When Zr2N (R-3m) is calculated with r²SCAN, the mean Bader charge (Zr) is 1.01 e and the mean Bader charge (N) is -2.02 e.